{"formula": "Ag1 Cu1 K2 O4", "sg": "Amm2", "xc": "r²SCAN+rVV10", "formation energy from the elements [eV/atom]": -0.97}
{"formula": "Rb3As2Cl9", "sg": "P-3m1", "xc": "r²SCAN+rVV10", "calculated direct gap Eg^dir [eV]": 2.51}
{"formula": "Hf1 O4 Th1", "sg": "P-4m2", "xc": "HSE06 hybrid DFT", "calculated band gap Eg [eV]": 4.86}
{"formula": "Al4 Th3", "sg": "Immm", "xc": "r2SCAN meta-GGA", "maximum magnetic moment on an individual atom [μ_B]": 0.18, "net magnetization [T]": 0.07, "magnitude of the spin polarization at the Fermi level [%]": 9}
{"formula": "Mn1 Pt1", "sg": "P4/mmm", "xc": "DFT (PBE)", "net magnetisation μ0M calculated with the PBE functional [T]": 0.00}
{"formula": "Fe5 O9 Tl3", "sg": "P-1", "xc": "r2SCAN meta-GGA", "V/N [Å³ per atom]": 14.2}
{"formula": "Br1 Ir1 Te1", "sg": "P6_3mc", "case": "compare: mixture", "xc": "DFT-LDA", "DFT-LDA bandgap Eg [eV]": 0.95}
{"formula": "TiMn2Ge2", "sg": "I4/mmm", "xc": "r2SCAN meta-GGA", "V/N [Å³ per atom]": 15.0}
{"formula": "Pt1 Sr1 Zn2", "sg": "R-3m", "xc": "r2SCAN meta-GGA", "V/N [Å³ per atom]": 20.1}
{"formula": "Li4 S24 Ti5 V6", "sg": "R-3", "xc": "r2SCAN meta-GGA", "mass density [g/cm^3]": 3.06, "E_hull (compound itself excluded from the hull) [meV per atom]": 45, "E_coh [eV/atom]": 4.56, "N(EF) [per eV per atom]": 0.38}
{"formula": "Bi6 Ca3 Cl8 Te2", "sg": "C2/m", "case": "treated as non-magnetic", "xc": "r²SCAN+rVV10", "formation energy from the elements [eV/atom]": -1.51}
{"formula": "Co1 Na3 O4", "sg": "Pmn2_1", "xc": "r²SCAN+U", "V/N [Å³ per atom]": 14.5}